DFT results

Within binary-encounter-Bethe (BEB) theory on Hartree-Fock orbitals with an ωB97M-V threshold, gaseous SiCl2(OSiH3) (name: dichloro(siloxo)silicon) (remark: not checked against measurements) is found to have a total electron-impact ionization cross section at 10 eV of 0.144 Å², a total electron-impact ionization cross section at 12 eV of 0.365 Å², a total electron-impact ionization cross section at 15 eV of 1.51 Å², a total electron-impact ionization cross section at 20 eV of 4.68 Å², a total electron-impact ionization cross section at 30 eV of 9.29 Å² and a total electron-impact ionization cross section at 50 eV of 13.0 Å².